Simulation summary

crystal  symmetry  case  functional  remark  result
reaction of ZrCl4 with SiH4 to form Zr(SiH3)Cl3 and HCl in the gas phase  -  -  r2SCAN-D4//ωB97X-D3(BJ)  not checked against measurements; the saddle lies below the separated products  activation enthalpy at 298 K (from separated reactants, singlet path) 183.3 kJ/mol
the aqueous cleavage of the Hf-O bond of Hf(OH)3-OY(OH)2(H2O) (a cluster model of doped or mixed HfO2) by HF2⁻  -  3 further explicit waters, etchant at 1 mol/L, a path on which the metal first binds the new group  r2SCAN-D4/SMD//B3LYP-D4  this method missed its lab check; includes the metal's uptake of water; the metal may hold too few waters; forms with a further bridge, which can be much lower, were left out  Gibbs energy of the reactant complex relative to the separated reactants (25 °C) -98.3 kJ/mol; Gibbs energy of the first transition state relative to the separated reactants (Hf-F forms, 25 °C) -70.0 kJ/mol; Gibbs energy of the first intermediate relative to the separated reactants (with the bond whole and a new group other than water on the metal, 25 °C) -143.9 kJ/mol; Gibbs energy of the second transition state relative to the separated reactants (H transfer, 25 °C) -115.2 kJ/mol; Gibbs energy of the second intermediate relative to the separated reactants (with the bond whole and a new group other than water on the metal, 25 °C) -116.5 kJ/mol; Gibbs energy of the product complex relative to the separated reactants (25 °C) -153.5 kJ/mol
aluminum adlayer on aluminum-terminated Al3Ti(110)  -  1.4 nm² cell  r2SCAN+rVV10//rev-vdW-DF2  not checked against measurements  mean formation energy per adsorbate (0.7 per nm², against Al(s)) 0.07 eV; mean formation energy per adsorbate (2.1 per nm², against Al(s)) 0.01 eV; mean formation energy per adsorbate (4.3 per nm², against Al(s)) 0.01 eV; mean formation energy per adsorbate (6.4 per nm², against Al(s)) 0.01 eV; mean formation energy per adsorbate (17.1 per nm², against Al(s)) -0.01 eV
heavily Ta-doped In2O3 (Ia-3) with 3.12% substitution on the In sublattice (9.5×10²⁰ cm⁻³)  -  periodic array of neutral dopants, site beside 6 O, at the undoped r2SCAN lattice, site symmetry 2, no spin-orbit coupling  TASK on r2SCAN geometries  not checked against measurements; another form is close in energy, and other methods may prefer it  Fermi level above the conduction band edge (undoped host with as many electrons in rigid bands) 1.593 eV; density of states at the Fermi level (undoped host with as many electrons in rigid bands) 2.4e+21 per eV per cm³
a-InGaZnO4  -  Zn atom (bonded to 4 O; 3.61 Å from the defect) at an O vacancy (charge 0; the missing O was bonded to 3 In and 1 Zn; nearest metals In at 1.3 Å, In at 2.1 Å, Zn at 2.2 Å, In at 2.9 Å and Ga at 3.0 Å)  DFT-r2SCAN  not checked against measurements; a learned potential made the glass; with the core hole its sign may differ  initial-state Zn 1s binding-energy shift (relative to its element's mean in the defect-free film) 0.61 eV; initial-state Zn 1s binding-energy shift (relative to the same atom without the defect) 0.22 eV
layer of adsorbed SiH3 on Si-terminated TiSi(210) (lattice parameters b < c < a)  -  0.97 nm² cell  RPBE//rev-vdW-DF2  not checked against measurements  mean formation energy per adsorbate (1.0 per nm², against SiH4(g) and H2(g)) -0.37 eV; mean formation energy per adsorbate (2.1 per nm², against SiH4(g) and H2(g)) -0.40 eV; mean formation energy per adsorbate (3.1 per nm², against SiH4(g) and H2(g)) -0.38 eV; mean formation energy per adsorbate (4.1 per nm², against SiH4(g) and H2(g)) -0.35 eV; mean formation energy per adsorbate (5.1 per nm², against SiH4(g) and H2(g)) -0.26 eV; mean formation energy per adsorbate (6.2 per nm², against SiH4(g) and H2(g)) -0.13 eV
reaction HfFCl2(g) + e⁻ → HfCl2(g) + F⁻(g)  -  -  r2SCAN-D4//ωB97X-D3(BJ)  not checked against measurements  thermochemical threshold energy at 0 K 3.73 eV
the transition state of the gas-phase reaction MoOF4 + cyclo[CH2SiH2CH2SiH2] → MoO(CH2SiH2CH2SiH2F)F3  -  singlet path; second reactant: a molecular model of a carbosilane ring of two Si; surface modeled: a low-k organosilicate  ωB97X-V  -  Si-F distance (forming bond) 1.82 Å; Si-F Mayer bond order (forming bond) 0.58
second intermediate in the aqueous cleavage of the Si-Ge bond of Si(GeH3)(OH)2-GeH3 (a cluster model of SiGe) by OH⁻ with N(CH3)4⁺  -  3 further explicit waters, etchant at 1 mol/L, its parts already together, associative path; at this point: with the bond broken and a new group on the center  ωB97M-V/SMD//B3LYP-D4  -  intrinsic atomic orbital charge on the central Si 1.56 e; intrinsic atomic orbital charge on the leaving Ge -0.38 e
the reaction SiBrI* → SiBr* + I* on Si-terminated TaSi2(10-12)  -  -  optB88-vdW//rev-vdW-DF2  not checked against measurements; the surface itself rearranges  reaction energy (each species adsorbed separately) -0.92 eV
silicon carbide (SiC)  P6_3mc  B substituting for C at the Si-core basal-plane 90° Shockley partial, 4H polytype, Burgers vector 1/3⟨1-100⟩, line along ⟨11-20⟩, glide plane (0001), core structure: glide set, with the single-period reconstruction, one defect per 12.3 Å of line  HSE06 on r2SCAN geometries  the same calculation in r2SCAN missed its lab check in Si  binding energy to the dislocation (positive if they attract, charge -1) 0.97 eV; binding energy to the dislocation (positive if they attract, charge +1) 3.46 eV; binding energy to the dislocation (positive if they attract, charge 0) 1.87 eV
elementary step CCHCHCCHCHC* + * → CCHCHCCHCC* + H* on Rh(211)  -  -  RPBE//rev-vdW-DF2  -  activation barrier from the adsorbed reactant 1.35 eV
β-Si3N4(0001) with a mixed termination of 6.0 NH2 nm⁻² and 6.0 NH nm⁻²  -  etch step (*N)2(*NH)Si(OH) + HF(g) + H2O(g) → (*N)2(*NH)SiF + H2O(g) + H2O(g) (HF replacing OH, with H2O as the proton's relay), 1.50 nm² cell  transition-state theory on HSE06-D3(BJ)//r2SCAN+rVV10 with a ωB97M-V cluster correction  r2SCAN+rVV10 missed its lab check on barriers; a higher saddle may lie on the way  log10 of the rate constant of crossing the barrier in s⁻¹ (from the adsorbed state, 25 °C) -17.3; log10 of the rate constant of crossing the barrier in s⁻¹ (from the adsorbed state, 250 °C) -5.0; log10 of the rate constant of crossing the barrier in s⁻¹ (from the adsorbed state, 600 °C) 1.5
wurtzite GaN  P63mc  vacancy of N next to interstitial H, net spin 1 μB at charge +1 and 0 μB at charge 0  r2SCAN + one-dimensional multiphonon theory with HSE06 coupling  one charge is never the lowest (negative U); near or past the s-wave limit, so it only shows fast capture; such values missed their lab check badly, and real capture can be far faster  direct multiphonon capture cross-section at 300 K (electron capture at charge +1) 5.4e-13 cm²
reaction BOCl(g) + e⁻ → BCl(g) + O⁻(g)  -  -  B2GP-PLYP-D3(BJ)//ωB97X-D3(BJ)  not checked against measurements  thermochemical threshold energy at 0 K 6.90 eV
Si0.5Ge0.5(100)-(2×1), with one H on each dimer atom  -  etch step (*Si)2(*SiH)GeF + HF(g) + H2O(g) → (*Si)(*SiH)GeF2 + *SiH + H2O(g) (HF breaking the Ge-Si back bond, with H2O as the proton's relay), at a site where one Ge atom starts bonded to F at 1.76, Si at 2.40, Si at 2.41, Si at 2.45 Å, 1.22 nm² cell  ωB97M-V//r2SCAN+rVV10  r2SCAN+rVV10 missed its lab check on barriers; one random arrangement of the alloy; other bonds change too  activation barrier (from the adsorbed state) 2.09 eV; transition-state energy (relative to the separated reactants) 1.09 eV; reverse barrier (from the adsorbed products) 1.59 eV
amorphous InGaZnO_x (In/Ga/Zn molar ratio 3/1/1)  -  O atom (bonded to 1 In and 3 Zn; 2.71 Å from the defect) at interstitial H (charge +1; as a hydroxyl; nearest metals Zn at 2.5 Å, In at 2.7 Å, Zn at 2.7 Å, In at 2.8 Å and Zn at 2.8 Å)  DFT-r2SCAN  such values missed their lab check; a learned potential made the glass  quadrupole coupling C_Q of ¹⁷O 2.06 MHz; field-gradient asymmetry η 0.32
clean (101) facet of anatase-phase TiO2  -  ordered monolayer of the phosphonic acid C8H19O3P (R-PO(OH)2 → RPO3H* + H*, R = octyl, H* on a surface anion), 2.58 molecules per nm², 1 per cell  r2SCAN+rVV10 on rev-vdW-DF2 geometries  not checked against measurements  reaction energy per molecule (from the uncoated surface and the gas, negative if favourable) -3.07 eV
SiCl4 on the bare (001) surface of TiSi2 in the C54 structure  -  coverage 0.64 per nm², intact  r2SCAN+rVV10  the thin slab distorts; the surface is metastable, as it has a lower form; at best metastable, as a reacted form is lower in r2SCAN+rVV10  deformation energy of the surface 0.05 eV; deformation energy of the adsorbate 0.06 eV; interaction energy of the deformed adsorbate and surface -0.84 eV; nonlocal dispersion term of the adsorption energy -0.40 eV; zero-point energy change on adsorption 0.01 eV; highest harmonic wavenumber of the adsorbate 615 cm-1
gaseous Hf(OSiH2OSiH2(cyclo[CHCHCHCHCH]))(CH3O)3  -  -  ωB97X-D3(BJ)  -  dipole moment 2.24 D
reaction Ni(tmeda)(C2H5)Cl* → Ni(tmeda)Cl* + C2H5* on Al/Ni-terminated NiAl(110)  -  tmeda: tetramethylethylenediamine  rev-vdW-DF2  -  Ni-C distance in the transition state (breaking bond) 2.28 Å; magnitude of the transition state's imaginary frequency (rigid slab) 351 cm-1; net Bader charge on the adsorbate in the transition state -0.05 e; zero-point correction to the forward barrier -0.08 eV
gaseous AlH3(NMe3)  -  name: trihydrido(trimethylamine)aluminium  r2SCAN-D4//ωB97X-D3(BJ)  not checked against measurements  vertical ionization energy 9.38 eV; adiabatic ionization energy 8.40 eV
Co2YB2  I4/mmm  -  RPBE  not checked against measurements  Fermi surface area summed over both spins 21.2 Å⁻²; mean Fermi velocity 5.20 ×10⁵ m/s; density of states at the Fermi level 0.318 states/(eV atom)
HfCl4 on unpassivated hexagonal La2O3(0001)  -  coverage 0.83 per nm², intact  HSE06-D3//r2SCAN+rVV10  not checked against measurements  adsorption energy (negative if bound) -3.36 eV
tetragonal rutile tin dioxide  -  complex formed by Zn at the Sn position and F at the O position, charge -1  DFT-r2SCAN  -  Bader charge of O (one atom 2.1 Å from the defect's centre) -1.27 e; Bader charge of O (mean over 2 atoms 2.3 Å from the defect's centre) -1.26 e; Bader charge of O (one atom 2.5 Å from the defect's centre) -1.28 e; Bader charge of Sn (one atom 2.5 Å from the defect's centre) 2.59 e; Bader charge of Sn (one atom 3.0 Å from the defect's centre) 2.60 e; Bader charge of O (one atom 3.1 Å from the defect's centre) -1.29 e
amorphous oxide of In and Zn in the atomic ratio 1:3  -  O atom (bonded to 1 In and 3 Zn at 1.96 to 2.30 Å), defect-free, quenched sample 3  LAK on r2SCAN geometries  such values missed their lab check; a learned potential made the glass  quadrupole coupling C_Q of ¹⁷O 1.53 MHz
trivalent Si center back-bonded to two Si atoms and one O atom near the interface of Si(001)/SiO2/Hf0.5Zr0.5O2  -  0.6 Å into the Si from interface 1, the upper (001) face of Si against SiO2  HISS  one site in one model; shallow levels aren't counted  stable charge with the Fermi level at the VBM of Si 1 e; stable charge with the Fermi level at the CBM of Si 0.00 e
bare α-Al2O3(0001)  -  ordered monolayer of the thiol C6H6S (R-SH → RS* + H*, R = phenyl, H* on a surface anion), 5.11 molecules per nm², 2 per cell  rev-vdW-DF2  this kind of calculation missed its lab check  monolayer thickness (from the uncoated surface's top atom to the molecules', not counting H) 6.6 Å
polar Pca2₁ Hf0.5Zr0.5O2 with cation-site fractions of 6.25% Ca and 12.5% Nb  -  stress-free, one quasi-random Hf13Zr13Nb4Ca2O64 cell, uniform polarization reversal through the tetragonal structure  r2SCAN+rVV10  the tetragonal structure is no minimum here, so the path may pass by others  mean travel of the anions relative to the cations 0.572 Å; effective charge of an anion over its travel -1.96 e
clean TiN(100) surface  -  bis(cyclopentadienyl)ruthenium adsorbed on a full inhibitor layer of butanal (bound by butanal → C4H7O* + ½ H2; 5.6 per nm²), less one molecule per cell,, 1.78 nm² cell, gas at 10 Pa  transition-state theory on optB88-vdW//r2SCAN+rVV10  not checked against measurements; with estimated vibrations  log10 of the equilibrium fractional coverage by the intact molecule, ignoring reactions (250 °C) -5.9
surface reaction Mo(cyclo[C(CHCH3)CHCHCHCHCH])_ads → Mo_ads + cyclo[C(CHCH3)CHCHCHCHCH]_ads on Mo(321)  -  -  rev-vdW-DF2  this method puts whole depositions too far uphill  reaction energy (each species adsorbed separately) -0.19 eV
pair of neutral Se and Pb atoms in vacuum  -  lowest electronic state found, relative to the separate atoms  scalar-relativistic MP2  not checked against measurements; lacks spin-orbit coupling, which matters here  interaction energy (1.8 Å apart) 3.008 eV; interaction energy (2 Å apart) -2.070 eV; interaction energy (2.2 Å apart) -4.015 eV